Compound & Space group & Case & Functional & Remark & Result \\
\hline
Si–O bond cleavage in Si(OSiH$_{3}$)(OH)F-OSiH$_{3}$ (a cluster model of SiO$_{2}$) by H$_{2}$PO$_{4}$⁻ in aqueous solution & - & 3 additional explicit water molecules, 1 M etchant, associative mechanism & ωB97M-V/C-PCM//B3LYP-D4 & this method missed its lab check & Gibbs free energy barrier at 25 °C (largest rise from the reactants or any preceding minimum) 39.1 kJ mol⁻¹; log10 of the Eyring rate constant per bond (s⁻¹) at 25 °C and 1 M etchant 5.9 \\
cubic boron arsenide & - & vanadium substitutional on B & DFT-r2SCAN & this charge state isn't settled & net atomic charge of V from Bader analysis, defect charge state +1 1.14 e \\
α-cristobalite SiO2(101) with 4.9 single silanols per nm² & - & reaction O-SnMe3* + H2O → O-SnMe2(OH)* + CH4 (co-reactant's ligand exchange; following O-H* + SnMe4 → O-SnMe3* + CH4; the grafted Sn is bonded to one O of the surface), 1.63 nm² cell & RPBE//r2SCAN+rVV10 & r2SCAN+rVV10 missed its lab check on barriers & barrier height ΔE‡ referenced to the adsorbed reactant state 1.43 eV; E$_{TS}$ relative to the separated reactants 1.14 eV; backward activation energy from the adsorbed product complex 1.94 eV \\
Rh(Me-amd)(CO)2 adsorbed on Rh(111) precovered with 10.2 O per nm² & - & 1.57 nm² cell, Me-amd: N,N'-dimethylacetamidinate & rev-vdW-DF2 & - & net charge of the adsorbed species by Bader analysis 0.36 e; change in work function due to adsorption -1.37 eV; highest harmonic wavenumber of the adsorbate 3063 cm⁻¹ \\
h-boron nitride & P6$_{3}$/mmc & Mg substitutional on B adjacent to a Mg substitutional on B ($\mathrm{Mg_{B}}$–$\mathrm{Mg_{B}}$), at the measured lattice, charge 0, atom: N with 1 B at 1.46 Å, 1 N at 1.57 Å and 2 Mg at 2.03 to 2.08 Å, 1.0 Å from the defect & PBEsol ΔSCF on r2SCAN geometries & such values missed their lab check & N 1s core-electron binding energy shift (ΔCEBE) relative to the pristine lattice 0.05 eV \\
Mn_Ni substitutional defect at the (111) twin boundary in MnP-type NiSi & - & energetically preferred site, 1.14 nm² of boundary area per solute atom & DFT-r2SCAN & - & minimum Mn-Si distance from the solute 2.42 Å; minimum Mn-Ni distance from the solute 2.71 Å; q$_{Bader}$ of the Mn solute 0.46 e; μ$_{Hirshfeld}$(Mn solute) 2.78 μ_B; Voronoi volume of the Mn solute 13.5 Å^3 \\
SiH$_{3}$* on Si-terminated RhSi(011) (MnP prototype, b < a < c) at a preadsorbed Si coverage of 15.2 nm⁻² & - & 1.58 nm² of surface per periodic cell & rev-vdW-DF2 & - & net charge of the adsorbed species by Bader analysis 0.09 e; change in work function due to adsorption -0.02 eV; highest harmonic wavenumber of the adsorbate 2151 cm⁻¹ \\
zinc-blende GaAs & F-43m & Cu on Ga's site next to Ga on As's site, in its lowest form at each charge & DFT-r2SCAN & - & lowest diagonal component of the elastic dipole tensor in its principal axes, for charge state -1 and a Fermi level at the valence band edge (positive if it swells the crystal) -8.7 eV; elastic dipole tensor, middle principal component, q = -1, E$_{F}$ at VBM, positive if the defect expands the lattice -0.2 eV; most positive principal value of the elastic dipole tensor for charge state -1, Fermi level pinned at the VBM (positive for an expansive defect) 5.3 eV \\
bare θ-TaN(0001), ending in Ta & - & surface Ta atom (bonded to 3 N, and to F of the adsorbate; 0.1 Å above the adsorbate-free surface's top heavy atom; one of 5 alike) beside reacted MoF6 (split into F4Mo (on Ta) and 2 × F (on Ta)), adsorbed at a surface density of 1.12 × 10¹⁴ per cm² & RPBE ΔSCF on r2SCAN+rVV10 geometries & its lab check passed, but had no case like this; the surface is metastable, as it has a lower form; its calibration, in a metal, may not carry over; other products may be lower & Ta 4f7/2 core-level binding energy relative to E$_{F}$ (calibrated against one experimental peak) 23.02 eV \\
Al$_{3}$YN$_{4}$ & Cm & Re substitutional on Y ($\mathrm{Re_{Y}}$), alloy with ordered site occupancies, growth conditions best suited to forming the defect, μ_Re − μ_Re(elemental) = 0 eV, μ_Y − μ_Y(elemental) = -2.89 eV & r2SCAN with HSE06 band edges & the host itself is unstable; the chemical potentials are unsure; an unsure finite-size correction; not checked against measurements & energy of formation for net charge +4 with the electron chemical potential at the VBM -4.55 eV; energy of formation for net charge +3 with the electron chemical potential at the VBM -4.27 eV; energy of formation for net charge -3 with the electron chemical potential at the VBM 12.79 eV \\
hydroxylated monoclinic HfO2(-111), with 2.3 terminal OH, 2.3 bridging OH and 2.3 H2O per nm² & - & recoil ejection of H2O from the surface, kick along the outward normal to the group H2O as a whole, which has 1 O-Hf bond to the surface and whose O lies 0.25 Å below the highest atom, 1.31 nm² cell at 0 K, one trajectory after a recoil of 1.59 eV & r2SCAN molecular dynamics & may be off, as the trajectory didn't conserve energy well & potential energy change ΔV at 13.3 fs along the trajectory 0.40 eV; potential energy change ΔV at 29.8 fs along the trajectory 0.84 eV; potential energy change ΔV at 49.3 fs along the trajectory 1.07 eV; potential energy change ΔV at 71.8 fs along the trajectory 1.16 eV; potential energy change ΔV at 100.3 fs along the trajectory 1.21 eV \\
cubic (B1) AlN with 12.5% Ca on the cation sublattice and 4.17% compensating vacancies on the N sublattice & - & cell and ions relaxed to zero stress, single Al$_{42}$Ca$_{6}$N$_{46}$ SQS cell & r2SCAN+rVV10 & - & volume/cation 18.08 Å^3 \\